Simulation summary

Q: What does PBE give for half-Heusler yttrium platinum bismuth (uniaxially strained by -2% along [111])?
A: The lowest Γ-point phonon frequency excluding acoustic modes (imaginary reported as negative) is 107.4 cm^-1.